First-principles data

1. Al₂SeS, two-dimensional (2D) nanosheet: DFT-PBEsol highest zone-centre vibration of the computed cell 486.8 cm⁻¹
2. chalcopyrite ZGP: SevenNet-0 (machine-learned potential) highest zone-centre vibration of the computed cell 306.7 cm⁻¹
3. CsRbCd2Br6 in Fm-3m: DFT-PBEsol highest zone-centre vibration of the computed cell 182.2 cm⁻¹, shear modulus (Hill average) 13.18 GPa, Young's modulus (Hill average) 34.46 GPa, Poisson's ratio (Hill average) 0.307, longitudinal speed of sound in a polycrystal 3.176 km/s, transverse speed of sound in a polycrystal 1.675 km/s
4. Sr₄Fe₂NiPtO₁₂ in I4/mmm: SevenNet-l3i5 (machine-learned potential) highest zone-centre vibration of the computed cell 631.5 cm⁻¹
5. SnSi in Cmc21: GFN1-xTB (tight binding) highest zone-centre vibration of the computed cell 361.7 cm⁻¹, energy of mixing from Si and Sn in the P63/mmc structure 220.7 meV/atom
6. Ba₂F₂ClI in P4mm: DFT-r2SCAN highest zone-centre vibration of the computed cell 308.7 cm⁻¹
7. TaNbV₂Se₁₀ in Cm: MACE-MPA-0+D3(BJ) (machine-learned potential) highest zone-centre vibration of the computed cell 338.5 cm⁻¹
8. zincblende aluminum arsenide in F4̄3m: DFT-PBEsol highest zone-centre vibration of the computed cell 382.8 cm⁻¹
9. MgCdZnTe₃ in Imm2: PET-MAD-S 1.6 (machine-learned potential) highest zone-centre vibration of the computed cell 278.2 cm⁻¹
10. Te2Se in P1: DFT-PBE highest zone-centre vibration of the computed cell 165.6 cm⁻¹, energy of mixing from Te and Se in the P3121 structure -16.82 meV/atom
11. Pb₂SeS in P4/mmm: r²SCAN+rVV10 highest zone-centre vibration of the computed cell 100.7 cm⁻¹
12. NaAgGa₂Br₈ in Amm2: MACE-MPA-0+D3(BJ) (machine-learned potential) highest zone-centre vibration of the computed cell 266.5 cm⁻¹